First-principles data

r2SCAN+U run on CoGa2TiO6 [No. 146], absolute temperature 300 K finished: frequency at 50% cumulative lattice thermal conductivity for 100 nm grains = 95 cm^-1, frequency at 90% cumulative lattice thermal conductivity for 100 nm grains = 223 cm^-1
r2SCAN+U run on lutetium nickelate [No. 14], absolute temperature 600 K finished: lattice thermal conductivity κ_L = 3.1 W/m-K, lattice thermal conductivity without isotope scattering = 3.1 W/m-K, lattice thermal conductivity of a polycrystal with 100 nm grains = 2.6 W/m-K, lattice thermal diffusivity (D_lat) = 0.83 mm²/s, volumetric heat capacity at constant volume = 3.76 MJ/(m³ K), anharmonic phonon line width in % of frequency (heat-capacity-weighted average) = 4.0